Simulation summary

DFT (r2SCAN) run on amorphous In-Ga oxide (In:Ga = 1:5), O atom (bonded to 1 In and 2 Ga; 3.09 Å from the defect) at an O vacancy (charge 0; the missing O was bonded to 4 Ga; nearest metals Ga at 1.9 Å, Ga at 1.9 Å, Ga at 2.4 Å, Ga at 2.8 Å and Ga at 3.1 Å) (remark: not checked against measurements; a learned potential made the glass; includes a lasting rearrangement of the glass; with the core hole its sign may differ) finished: initial-state O 1s binding-energy shift (relative to its element's mean in the defect-free film) = -0.40 eV, initial-state O 1s binding-energy shift (relative to the same atom without the defect) = -0.05 eV
rev-vdW-DF2 with spin-orbit coupling run on AbC/AcB structure of antiparallel (AP) bilayer CaI2, sites lettered from the bottom, anions in capitals (remark: not checked against measurements) finished: calculated band gap = 3.34 eV
RPBE run on gallium mononitride (GaN) (space group F-43m, #216), in shear on (111) along [11-2], other stresses relaxed (remark: not checked against measurements; another distortion may set in much earlier) finished: engineering shear strain at the peak stress = 49 %
DFT (r2SCAN) run on aluminum at the Σ5 (310)[001] symmetric tilt grain boundary in bcc tungsten, one solute atom per 0.79 nm² (remark: not checked against measurements) finished: free-surface segregation energy from a substitutional site in bulk W (negative if bound) (solute at its most stable site on either fracture surface) = -2.04 eV
rev-vdW-DF2 with HSE06 band edges run on ordered Mg0.5Zn0.5Se (space group P-4m2, #115), Cu incorporated on the Mg sublattice, an ordered alloy, with the pure elements as reservoirs (remark: not checked against measurements) finished: formation energy with Fermi level in mid gap = 2.66 eV, most stable charge with Fermi level in mid gap = -1 e
ωB97M-V/C-PCM//B3LYP-D4 run on Si–Si bond breaking by HF attack on SiH2(SiH3)-SiH3 in water (cluster model for Si), 6 further explicit waters, etchant at 1 mol/L, associative path (remark: this method missed its lab check; the change with temperature is unreliable) finished: log10 of the Eyring rate per bond in s⁻¹ (80 °C, 1 mol/L of etchant) = -5.3
r²SCAN on HSE06 geometries run on monoclinic hafnium dioxide, Sn incorporated on the Hf sublattice neighboring Sn incorporated on the Hf sublattice, charge +1, spin 1/2, about C1 symmetry, nucleus: Sn with 6 O at 2.03 to 2.20 Å, part of the defect, 3.88 Å from the atom with the most spin finished: net spin on the atom (in its Voronoi cell) = -0.001 electrons
hybrid DFT (HSE06) run on sapphire (aluminium oxide), N incorporated on the O sublattice neighboring Ca incorporated on the Al sublattice, charge +1, spin 1/2, about C1 symmetry, nucleus: O with 1 N at 1.42 Å and 2 Al at 1.87 to 2.07 Å, 1.42 Å from the atom with the most spin (remark: this charge is never the stable one) finished: isotropic ¹⁷O hyperfine coupling a = -8.67 MHz, axial ¹⁷O hyperfine coupling b (A∥ = a + 2b) = -15.5 MHz, quadrupole coupling eQVzz/h of ¹⁷O = -13.9 MHz, field-gradient asymmetry η = 0.49, net spin on the atom (in its Voronoi cell) = 0.071 electrons, net s spin on the atom (in its PAW sphere) = 0.001 electrons